Within harmonic transition-state theory on optB88-vdW//rev-vdW-DF2, the reaction Si(CH3)3(OH)* → Si(CH3)3* + OH* on Ru(0001) (remark: the same calculation in rev-vdW-DF2 missed its lab check on barriers) is found to have a log10(kf/s⁻¹) at 200 °C of 0.0, a log10(kf/s⁻¹) at 300 °C of 2.1, a log10(kf/s⁻¹) at 400 °C of 3.5, a log10 of the backward rate constant in site⁻¹ s⁻¹ at 300 °C and unit coverages of 5.2 and a log10 of the reactive uptake coefficient per gas-surface collision at T = 300 °C of -6.2.

Within harmonic transition-state theory on optB88-vdW//rev-vdW-DF2, the dissociation of adsorbed CH2CO into adsorbed CH2C and O on Mo(110) (remark: the same calculation in rev-vdW-DF2 missed its lab check on barriers) is found to have a log10(kf/s⁻¹) at 200 °C of 8.8, a log10(kf/s⁻¹) at 300 °C of 9.6, a log10(kf/s⁻¹) at 400 °C of 10.1, a log10 of the backward rate constant in site⁻¹ s⁻¹ at 300 °C and unit coverages of -4.8 and a log10 of the reactive uptake coefficient per gas-surface collision at T = 300 °C of 0.0.